Computed values

The point defect Al_Ge in orthorhombic Fe₂Co₅Ge in Pbam (1 out of 4) was studied in HSE (remark: doubtful: the cell isn't fully relaxed), where its substitution energy equals -1.12 eV. The point defect Mn_Pd (next to 1 Bi, 7 Pd and 3 Se) in monoclinic Pd₄BiSe in C2/m (1 out of 16) was studied in r²SCAN, where its substitution energy equals -0.41 eV. Ru substituting for Ga in Ga2Te5 in I4/m (1 in 8) was studied in HSE (remark: doubtful: it includes the strain energy of another functional's geometry), where its substitution energy equals 2.27 eV. Within LDA, the point defect As_N (3-fold site) in monoclinic mercury(II) cyanamide (HgCN₂) in P2₁/c (1 out of 16) (remark: doubtful: it includes the strain energy of another functional's geometry) is found to have a substitution energy of 0.97 eV. The point defect Cd_Pb (6-fold site) in tetragonal lead(II,IV) oxide (Pb₃O₄) in P4₂/mbc (1 out of 12) was studied in r²SCAN, where its substitution energy equals 2.09 eV. Within r2SCAN+SOC, the point defect Sb_As in wurtzite gallium arsenide in P6₃mc (1 out of 24) (remark: doubtful: it includes the strain energy of another functional's geometry) is found to have a substitution energy of 0.68 eV. Within N12, the point defect Pb_Sn in L12 Pd₃Sn in Pm3̄m (1 out of 8) is found to have a substitution energy of 1.09 eV. The point defect Li_Ge (site 2 of 2) in rhombohedral ordered GeZr₀.₅Ti₀.₅O₃ in R3m (1 out of 6) was studied in OFR2 (remark: doubtful), where its substitution energy equals -0.28 eV. The point defect Fe_Pt (site 5 of 5) in triclinic ordered PtSe₁.₈Te₀.₂ in P1 (1 out of 10) was studied in rVV10, where its substitution energy equals 0.60 eV. Within LDA, the point defect Al_In (site 2 of 3) in trigonal In₃B₃P₅As in P3m1 (1 out of 9) (remark: doubtful: it includes the strain energy of another functional's geometry) is found to have a substitution energy of -1.49 eV. The point defect Cd_Sb (9-fold site) in hexagonal BaPd₆Sb₄ in P6̄m2 (1 out of 12) was studied in HSE, where its substitution energy equals 0.55 eV. The point defect Si_Ge in tetragonal Ti₃Ge in I4/mmm (1 out of 9) was studied in GGA-PBEsol, where its substitution energy equals -0.12 eV. Within HSE, the point defect Ca_Sr in tetragonal Sr₃Ni₄Sb₄ in I4̄2m (1 out of 9) (remark: doubtful: it includes the strain energy of another functional's geometry) is found to have a substitution energy of -0.01 eV. The point defect Pt_Cu in chalcopyrite-type CuPN₂ (1 out of 8) was studied in GGA-PBEsol, where its substitution energy equals 2.72 eV. Within GGA-PBEsol, the point defect Ta_Sc in Heusler ScPd₂Sn in Fm3̄m (1 out of 8) is found to have a substitution energy of 2.14 eV. Within optB88-vdW, the point defect Au_Pd (site 2 of 2) in orthorhombic BaPd₃Ge in Imma (1 out of 18) (remark: doubtful: it includes the strain energy of another functional's geometry) is found to have a substitution energy of 0.16 eV. Cd substituting for In in La2Pd4InAl in P-3m1 (1 in 4) was studied in r²SCAN, where its substitution energy equals 0.46 eV. The point defect Zr_W in cubic NbWMo₂ in F4̄3m (1 out of 8) was studied in PET-OMat-S (machine-learned potential), where its substitution energy equals 0.40 eV. Within PET-OMat-S (machine-learned potential), the point defect Zr_Sc in tetragonal Sc₂AgSi₂ in P4/mbm (1 out of 12) is found to have a substitution energy of -0.05 eV. The point defect Zr_Al (site 1 of 2) in D022 vanadium trialuminide (1 out of 27) was studied in HSE, where its substitution energy equals 0.73 eV. The point defect P_O (next to 1 Cu and 2 W) in monoclinic CuGaW₂O₈ in C2/c (1 out of 32) was studied in HSE (remark: doubtful: it includes the strain energy of another functional's geometry), where its substitution energy equals 5.19 eV. Sn substituting for Al in La2PtAl3 in R-3m (1 in 12) was studied in GGA-PBEsol, where its substitution energy equals -0.15 eV. The point defect Sn_Ga in monoclinic Ca₂GaAl₂ in C2/m (1 out of 6) was studied in AM05 (remark: doubtful: it includes the strain energy of another functional's geometry), where its substitution energy equals -0.01 eV. The point defect Al_Ge (3-fold site) in rhombohedral ZrGe₂N₄ in R3m (1 out of 8) was studied in r²SCAN, where its substitution energy equals -1.28 eV. Within r2SCAN+D3(BJ), the point defect Se_S (site 1 of 4) in trigonal SnPtS₄ in P3̄m1 (1 out of 24) is found to have a substitution energy of 0.30 eV. Within r2SCAN+rVV10, Cr substituting for Ga in rock-salt GaN in Fm-3m (1 in 27) is found to have a substitution energy of -1.23 eV. Si substituting for Ge (site 1 of 3) in Pt2Ni12Ge7 in P-6 (1 in 14) was studied in LDA (remark: doubtful: it includes the strain energy of another functional's geometry), where its substitution energy equals -0.69 eV. Within HSE, the point defect Fe_V (next to 3 Ge and 7 Si) in orthorhombic ordered VMoGe₁.₅Si₂.₅ in Amm2 (1 out of 6) is found to have a substitution energy of 2.05 eV. The point defect As_Ti in rock-salt titanium carbide in Fm3̄m (1 out of 16) was studied in rev-vdW-DF2 (remark: doubtful: it includes the strain energy of another functional's geometry), where its substitution energy equals 7.12 eV. The point defect Ag_Mg in monoclinic MgCdZnO₃ in C2/m (1 out of 6) was studied in PET-OMat-S (machine-learned potential), where its substitution energy equals 5.46 eV. The point defect In_Nb in hexagonal Nb₃Te₄ in P6₃/m (1 out of 18) was studied in PET-OMat-S (machine-learned potential), where its substitution energy equals 2.09 eV. The point defect C_B in orthorhombic Mo₅B₂P in Fmmm (1 out of 8) was studied in r2SCAN+D3(BJ), where its substitution energy equals 1.78 eV.